Simulation summary

| formula | method | remark | result |
|---|---|---|---|
| non-crystalline Hf₀.₄₅Si₀.₃₄Al₀.₁₁Y₀.₁O₁.₈₉₅ | r2SCAN | a learned potential made the glass | static relative permittivity 12.1 |
| non-crystalline In₀.₇₁Ge₀.₂₉O₁.₆₄₅ | r2SCAN+rVV10 | a learned potential made the glass | density 6.214 g/cm3; Young modulus 98.6 GPa; avg. CN of cations 5.40; average distance between bonded atoms 2.075 Å; formation energy E_f -1.78 eV per atom |
| non-crystalline Si₀.₁₉Se₀.₈₁ | r2SCAN with HSE06's shift | a learned potential made the glass | refractive index at 1550 nm 2.318 |
| non-crystalline Hf₀.₆₈Si₀.₃₂O₂ | r2SCAN+rVV10 | a learned potential made the glass | density 7.029 g/cm3; Young modulus 119 GPa; avg. CN of cations 5.50; average distance between bonded atoms 1.988 Å; formation energy E_f -3.45 eV per atom |
| non-crystalline silicon-hydrogen (75 at.% Si and 25 at.% H, ρ = 1.947 g/cm³) | r2SCAN | a learned potential made the glass | static relative permittivity 10.8 |
| a-Co₀.₇₅Cr₀.₁Si₀.₀₅B₀.₁ | r2SCAN | a learned potential made the glass | density 8.110 g/cm3; average number of nearest neighbors per atom 12.3; average distance between bonded atoms 2.467 Å; formation energy E_f 0.0871 eV per atom |
| non-crystalline Si₀.₈₇Ti₀.₀₇Mg₀.₀₆O₁.₉₄ | HSE06 | a learned potential made the glass | theoretical band gap including tail states 4.74 eV |
| a-Zr₀.₆₇Zn₀.₃₃ | r2SCAN | a learned potential made the glass | density 6.799 g/cm3; average number of nearest neighbors per atom 12.2; average distance between bonded atoms 3.058 Å; formation energy E_f -0.0856 eV per atom |
| non-crystalline Hf₀.₆₅Mg₀.₁₈Ta₀.₁₇O₁.₉₀₅ | r2SCAN | a learned potential made the glass | static relative permittivity 18.0 |
| non-crystalline SiAlYOxNy (Si:Al:Y = 65:29:6, O:N = 76:24) | r2SCAN | a learned potential made the glass | energy of formation -2.498 eV per atom |
| non-crystalline Zn₀.₄In₀.₃₄Sn₀.₂₆O₁.₄₃ | r2SCAN with HSE06's shift | a learned potential made the glass | refractive index at 633 nm 2.101 |
| non-crystalline AlLaOxNy (Al:La = 63:37, O:N = 83:17) | r2SCAN with HSE06's shift | a learned potential made the glass | theoretical Tauc band gap 4.28 eV; refractive index at 633 nm 1.935 |
| amorphous Zr69Mg31 oxide | r2SCAN | a learned potential made the glass | static relative permittivity 21.0 |
| non-crystalline Zn₀.₇₉In₀.₂₁O₁.₁ | r2SCAN with HSE06's shift | a learned potential made the glass | refractive index at 633 nm 2.148 |
| amorphous Zr43Sc29Ta18Y10 oxide | r2SCAN with HSE06's shift | a learned potential made the glass | theoretical Tauc band gap 5.06 eV; refractive index at 633 nm 2.113 |
| non-crystalline HfSiLaOxNy (Hf:Si:La = 54:35:11, O:N = 50:50) | r2SCAN | a learned potential made the glass | static relative permittivity 18.2 |